crystal & space group & theory & atomic volume [Å³ per atom] \\
\hline
cubic MoMgRa2O6 & Fm-3m, No. 225 & r²SCAN & 13.9 \\